Formula, Method, Remark, Energy of adsorption from the free atom (negative for stable adsorption) [eV]
isolated Mn adatom on H-covered Si(111) (H bound 1:1 to the top-layer Si atoms), HSE06+D3(BJ)//r2SCAN+rVV10, "the same calculation in r2SCAN+rVV10 missed its lab check on metal adatoms; the adatom is metastable, as it's lower once it enters or rearranges the surface; D3's coefficients switch near this geometry", 0.041
a single Cu adatom on Ta(110) with Sb in a quarter of its top layer, DFT-PBEsol, the same calculation in r2SCAN+rVV10 missed its lab check on metal adatoms; probably depends on the cell's size; the added element's arrangement is assumed, -3.652
a single Mo adatom on Cu(100) with Sb in a quarter of its top layer, DFT-PBEsol, "the same calculation in r2SCAN+rVV10 missed its lab check on metal adatoms; the adatom is metastable, as it's lower once it enters or rearranges the surface; the added element's arrangement is assumed", -2.781
a single Cu adatom on Ru(0001) with Ge in a quarter of its top layer, DFT-PBEsol, the same calculation in r2SCAN+rVV10 missed its lab check on metal adatoms; the added element's arrangement is assumed, -3.322
single ruthenium adatom on molybdenum (110) subjected to 3% in-plane biaxial compression, DFT-PBEsol, the same calculation in r2SCAN+rVV10 missed its lab check on metal adatoms, -7.175
Rh adatom on Ir(111), RPBE, the same calculation in r2SCAN+rVV10 missed its lab check on metal adatoms, -3.975
Co adatom on Pd(100), DFT-PBEsol, the same calculation in r2SCAN+rVV10 missed its lab check on metal adatoms, -4.793
single molybdenum adatom on W(110) whose surface layer is a quarter Zr, RPBE, the same calculation in r2SCAN+rVV10 missed its lab check on metal adatoms; the added element's arrangement is assumed, -5.061